Simulation summary

[SCAN] zinc-blende GaAs (F-43m), (110) surface, 8.0 Å film: EA = 3.99 eV; vs observed: electron affinity = 4.07 eV (single crystal, (110) face, photoelectric threshold minus gap)
[DFT-PBEsol] Al2SiO5 (Cmcm), (001) surface, 9.1 Å film: EA = 2.91 eV